1. TmNiGe₃(111) in Cmmm, orthorhombic, no spin: r2SCAN work function 4.08 eV
2. Pd2B in Pnnm, (110) surface: PBE work function 4.37 eV
3. BaCu$_{6}$La$_{2}$(0001) surface in P6/mmm: r2SCAN work function 1.95 eV
4. HScY$_{3}$(1 1 1) surface in Pm$\bar{3}$m: r2SCAN+rVV10 work function 3.50 eV
5. LiBaPtGe in P21/m, (100) surface: PBE work function 2.51 eV
6. AcGe$_{2}$Ni(1 5 0) surface in Cmcm, spin-restricted: r2SCAN work function 3.50 eV
7. Er$_{3}$Pt$_{2}$(10$\bar{1}$0) surface in P$\bar{3}$m1: r2SCAN work function 2.94 eV
8. B$_{2}$Ir$_{2}$La(0 1 0) surface in Fddd: PBE work function 4.01 eV